{"compound": "wurtzite ZnO(0001) capacitor with short-circuited Au(111) electrodes", "system": "MFM stack with abrupt interfaces, single-domain FE of 8 cation layers, FCC gold strained to the FE lattice, first layer at the contact with P directed away from the metal", "method": "r2SCAN+rVV10", "remark": "not checked against measurements; an electrode reconstructed", "average Bader charge of the cations in cation plane 1 [e]": 1.26, "average Bader charge of the cations in cation plane 2 [e]": 1.27, "average Bader charge of the cations in cation plane 3 [e]": 1.27, "average Bader charge of the cations in cation plane 4 [e]": 1.27, "average Bader charge of the cations in cation plane 5 [e]": 1.27, "average Bader charge of the cations in cation plane 6 [e]": 1.27}
{"compound": "orthorhombic RuI3", "space_group": "#59", "method": "optB88-vdW//rev-vdW-DF2", "remark": "not checked against measurements", "formation enthalpy (from solid Ru and I₂ gas) [eV/atom]": -0.42}
{"compound": "the D022 Al3Ti(112) / 7.3 Cl atoms per nm² / D022 Al3Ti(112) junction", "system": "listed from the bottom up, close-packed rows parallel, the two leads aligned", "method": "PBEsol", "remark": "the same calculation in r2SCAN missed its lab check; an idealized interface", "W_sep at the weakest cut [J m⁻²]": 0.25}
{"compound": "amorphous 4:1:1 indium-gallium-zinc oxide", "system": "O atom (neighbours Ga at 1.96 Å (which has 5 O), In at 2.19 Å (6 O), In at 2.19 Å (5 O), In at 2.32 Å (7 O); 3.99 Å from the defect) at an O vacancy holding one H (charge -1; as H on metal; the missing O was bonded to 3 In and 1 Zn; nearest metals Ga at 1.7 Å, In at 1.7 Å, In at 2.5 Å, In at 2.9 Å and Zn at 3.2 Å)", "method": "r²SCAN", "remark": "such values missed their lab check; a learned potential made the glass; metals trap two of the electrons, and in HSE06 such forms are almost never as stable as charge +1; the sign means little, as η is near 1", "oxygen-17 quadrupolar coupling C_Q [MHz]": -2.38, "electric-field-gradient (EFG) asymmetry η": 0.84}